Simulation summary

- Ga₂ZnO₄ spinel, vanadium atom occupying a zinc lattice site, 1 in 4: N12 (remark: doubtful: it includes the strain energy of another functional's geometry) energy of substitution 1.23 eV
- SnGeSi₁₀ [#156], Al_Si center (site 9 of 10), 1 in 40: r2SCAN+SOC (remark: doubtful) energy of substitution 0.32 eV
- zinc-blende CdTe [#216], Fe_Cd center, 1 in 16: SevenNet-l3i5 (machine-learned potential) energy of substitution 1.58 eV
- Mo₈TaTi₃ [#71], W_Mo center (next to 4 Mo, 1 Ta and 3 Ti), 1 in 24: PET-OMat-S (machine-learned potential) energy of substitution 0.12 eV
- Ga₄Pd₃Pt [#146], Au_Pd center, 1 in 12: HSE06 energy of substitution 1.04 eV
- IrRh2Pt [P4/mmm], Au substituting for Rh, 1 in 16: r2SCAN energy of substitution 0.98 eV
- β-CuPd, Re_Pd center, 1 in 16: r2SCAN+SOC (remark: doubtful: it includes the strain energy of another functional's geometry) energy of substitution 2.17 eV
- D022 TaAl3 [I4/mmm], Ir substituting for Ta, 1 in 9: MS-PBEl (remark: doubtful: it includes the strain energy of another functional's geometry) energy of substitution -0.12 eV
- BaGa4O7 [C2/c], F substituting for O (site 3 of 4), 1 in 14: PBEsol+D3 (remark: doubtful: it includes the strain energy of another functional's geometry) energy of substitution 0.73 eV
- La2Rh4AgSn3 [C222], As substituting for Sn (8-fold site), 1 in 9: HSE06 energy of substitution -0.35 eV
- Sn₂AgPd₉ [#123], Co_Pd center (site 2 of 4), 1 in 18: HSE06 energy of substitution 0.21 eV
- TaSi₂ [#153], Au_Si center, 1 in 18: PBEsol energy of substitution 1.54 eV